DFT results

According to one-shot HSE06 on r²SCAN+rVV10 orbitals and geometries, a free-standing (-201) film of 4 cation layers cut from θ (C2/m) Al2O3 (indexed on a 11.8 × 2.9 × 5.6 Å cell, bare) (remark: not checked against measurements; the film left that phase as it relaxed, and what it became depends on the search) has a surface excess energy per unit area relative to the parent crystal, averaged over both sides of 1.294 J m⁻² and an energy relative to the bulk α (corundum, R-3c) phase of 460.2 meV per cation. According to r²SCAN on r²SCAN+rVV10 geometries, a free-standing (101) film of 5 cation layers cut from non-polar orthorhombic (Pbcn) ZrO2 (indexed on a 5.0 × 5.6 × 5.2 Å cell, bare) (remark: not checked against measurements; the Pbcn crystal isn't quite a minimum; the film left that phase as it relaxed, and what it became depends on the search) has a surface excess energy per unit area relative to the parent crystal, averaged over both sides of 1.516 J m⁻², a ΔE_tot w.r.t. the bulk P21/c phase of 893.4 meV per cation and a magnitude of the vacuum-level offset between the two faces of 0.94 eV. According to one-shot HSE06 on r²SCAN+rVV10 orbitals and geometries, a free-standing (100) slab of tetragonal (P42/nmc) Hf0.5Zr0.5O2 with 8 cation layers (indexed on a 3.6 × 3.6 × 5.2 Å cell, Hf and Zr in alternate planes, at +1.5% biaxial strain, bare) (remark: not checked against measurements; the film left that phase as it relaxed, and what it became depends on the search) has a slab excess energy over the equally strained bulk, divided by the combined area of both faces of 1.169 J m⁻² and an energy with respect to strain-free monoclinic bulk (P21/c) of 485.9 meV per cation. According to HSE06 on r²SCAN+rVV10 geometries, a freestanding (011)-oriented HfO2 thin film 8 cation layers thick, cut from the ferroelectric orthorhombic Pca2_1 phase (polar axis c, with 1 × (O²⁻ added on the positive face and O²⁻ taken off on the negative face) per 37 Å² cell) (remark: not checked against measurements; includes the effect of the field from its faces' net charge; it may have no barrier to the lower form; only metastable) has a surface excess energy per unit area relative to the parent crystal, averaged over both sides of 1.762 J m⁻² and a ΔE_tot w.r.t. the bulk P21/c phase of 583.1 meV per cation. According to LDA on r²SCAN+rVV10 geometries, a wurtzite ZnO (0001) slab model (space group P63mc, 3 cation layers, no substrate) (bare, faces named by its polarization as cut) (remark: not checked against measurements; the film left that phase as it relaxed, and what it became depends on the search) has a surface excess energy per unit area relative to the parent crystal, averaged over both sides of 0.947 J m⁻², a total energy with respect to the bulk wurtzite structure (space group P63mc) of 356.3 meV per cation and a vacuum level of the positively polarized surface relative to the negatively polarized surface of -0.01 eV.